Calculated properties

Compound, Symmetry, Functional, Pt-site bond length averaged over the 8 nearest neighbours [angstrom]
Pt2GeSi, Cm, DFT-PBEsol, 2.679